Calculated properties

Compound  Space group  System  Method  Result
intermetallic Sr2Cu4GaSn3  #115  neutral gallium on the tin site (4-fold site), 30 atoms per supercell  GGA-PBEsol  density of states N(E) averaged over approximately E_F ± 0.4 eV 0.425 states/eV per atom
L21 NbCo2Al  -  sodium-on-niobium substitution, site fraction 1/8  r²SCAN  density of states N(E) averaged over approximately E_F ± 0.4 eV 0.360 states/eV per atom; spin polarization near the Fermi level 66.72 %; total magnetization of the cell 12 μ_B; largest local magnetic moment (spin contribution) 1.056 μ_B
hafnium niobium tungsten nitride (HfNb2WN4)  #187  neutral nitrogen interstitial, 32 atoms per supercell  HSE  density of states N(E) averaged over approximately E_F ± 0.4 eV 0.236 states/eV per atom
intermetallic LiRhGa2  #225  iridium-on-rhodium substitution, site fraction 1/8  r2SCAN+rVV10  density of states N(E) averaged over approximately E_F ± 0.4 eV 0.356 states/eV per atom
Mn5Si3-type Zr5Si3  P63/mcm  Ca substituting for Zr (8-fold site), 5% Ca  HSE  density of states N(E) averaged over approximately E_F ± 0.4 eV 0.384 states/eV per atom
Ge2Si3C3  #6  boron-on-germanium substitution (site 2 of 2), site fraction 1/8  HSE  density of states N(E) averaged over approximately E_F ± 0.4 eV 0.078 states/eV per atom
intermetallic Sr2PtPd3  #166  -  r2SCAN+rVV10  density of states N(E) averaged over approximately E_F ± 0.4 eV 0.423 states/eV per atom
intermetallic MnFe4Ni15  #123  copper-on-iron substitution (site 2 of 2), x_Cu = 12.5%  r2SCAN+rVV10  density of states N(E) averaged over approximately E_F ± 0.4 eV 0.556 states/eV per atom; spin polarization near the Fermi level -51.65 %; total magnetization of the cell 49.55 μ_B; largest local magnetic moment (spin contribution) 3.630 μ_B
Ti8C4NO3  #166  -  GGA-PBEsol  density of states N(E) averaged over approximately E_F ± 0.4 eV 0.374 states/eV per atom
BaMnFeAs2  I-4m2  Cu substituting for Mn, 1 in 5  r²SCAN  density of states N(E) averaged over approximately E_F ± 0.4 eV 0.570 states/eV per atom; spin polarization near the Fermi level -10.55 %; total magnetization of the cell 32.43 μ_B; largest local magnetic moment (spin contribution) 3.910 μ_B
Hf2CSe  #160  zirconium-on-hafnium substitution (site 1 of 2), site fraction 1/14  GGA-PBEsol  density of states N(E) averaged over approximately E_F ± 0.4 eV 0.167 states/eV per atom
L10 VIr  P4/mmm  Cr substituting for Ir, 1 in 16  r2SCAN+rVV10  density of states N(E) averaged over approximately E_F ± 0.4 eV 0.915 states/eV per atom; spin polarization near the Fermi level 7.84 %; total magnetization of the cell 4.164 μ_B; largest local magnetic moment (spin contribution) 2.891 μ_B
intermetallic Sr4Ca6Pd3Ir  #1  -  SOGGA11  density of states N(E) averaged over approximately E_F ± 0.4 eV 0.513 states/eV per atom
intermetallic CuIn4  #12  -  GGA-PBEsol  density of states N(E) averaged over approximately E_F ± 0.4 eV 0.397 states/eV per atom
strontium scandium zirconium oxide (Sr2ScZrO6)  #12  fluorine-on-oxygen substitution (3-fold site), site fraction 1/18  BEEF-vdW  density of states N(E) averaged over approximately E_F ± 0.4 eV 0.745 states/eV per atom
tantalum carbide (Ta3C2)  #166  scandium-on-tantalum substitution (6-fold site), site fraction 1/21  HSE  density of states N(E) averaged over approximately E_F ± 0.4 eV 0.242 states/eV per atom
titanium indium nitride (Ti6In2N)  #123  tin-on-indium substitution, site fraction 1/8  r2SCAN+SOC  density of states N(E) averaged over approximately E_F ± 0.4 eV 1.091 states/eV per atom
MgLaAu4Zn2  R-3m  neutral La vacancy, 32-atom cell  HISS  density of states N(E) averaged over approximately E_F ± 0.4 eV 0.345 states/eV per atom
RuAl6  Cmcm  Pb substituting for Al (site 3 of 3), 1 in 24  r2SCAN+rVV10  density of states N(E) averaged over approximately E_F ± 0.4 eV 0.272 states/eV per atom
Mg2Ti3AlS8  R-3m  neutral Ti vacancy, 28-atom cell  r2SCAN+D3(BJ)  density of states N(E) averaged over approximately E_F ± 0.4 eV 0.274 states/eV per atom; spin polarization near the Fermi level 62.52 %; total magnetization of the cell 1.995 μ_B; largest local magnetic moment (spin contribution) 0.602 μ_B
iridium platinum antimonide (IrPt3Sb8)  #148  -  AM05  density of states N(E) averaged over approximately E_F ± 0.4 eV 0.392 states/eV per atom
Nb2WMoSi8  Cmm2  -  r2SCAN+SOC  density of states N(E) averaged over approximately E_F ± 0.4 eV 0.247 states/eV per atom
Hf3Ti3Ge2Si  #157  neutral germanium on the titanium site, 27 atoms per supercell  r2SCAN+SOC  density of states N(E) averaged over approximately E_F ± 0.4 eV 0.534 states/eV per atom
NiAs-type titanium monoselenide  #194  nickel-on-titanium substitution, site fraction 1/18  GGA-PBEsol  density of states N(E) averaged over approximately E_F ± 0.4 eV 0.691 states/eV per atom
Ta5W6Mo  Immm  neutral W vacancy (next to 2 Mo and 6 Ta), 24-atom cell  r2SCAN+rVV10  density of states N(E) averaged over approximately E_F ± 0.4 eV 0.719 states/eV per atom
β-Ti3Au  Pm-3n  -  HSE  density of states N(E) averaged over approximately E_F ± 0.4 eV 0.631 states/eV per atom
intermetallic LiCu3  #221  -  vdW-DF3-opt1  density of states N(E) averaged over approximately E_F ± 0.4 eV 0.295 states/eV per atom
zirconium zinc silicide (Zr2ZnSi)  #5  -  vdW-DF-cx  density of states N(E) averaged over approximately E_F ± 0.4 eV 0.676 states/eV per atom
BaMoSbO6  #149  -  SCAN+rVV10  density of states N(E) averaged over approximately E_F ± 0.4 eV 0.247 states/eV per atom
lanthanum manganese rhodium phosphide (La2Mn3RhP4)  #115  neutral rhodium on the manganese site (site 3 of 3), 30 atoms per supercell  HISS  density of states N(E) averaged over approximately E_F ± 0.4 eV 0.321 states/eV per atom; spin polarization near the Fermi level -8.23 %; total magnetization of the cell 31.77 μ_B; largest local magnetic moment (spin contribution) 3.977 μ_B
CrAl2  Cmcm  Ga substituting for Al (next to 8 Al and 6 Cr), 1 in 32  r²SCAN  density of states N(E) averaged over approximately E_F ± 0.4 eV 0.318 states/eV per atom; total magnetization of the cell 0.058 μ_B; largest local magnetic moment (spin contribution) 2.429 μ_B
intermetallic Zr6FeSn2  #189  neutral tin interstitial, 27 atoms per supercell  HSE  density of states N(E) averaged over approximately E_F ± 0.4 eV 0.614 states/eV per atom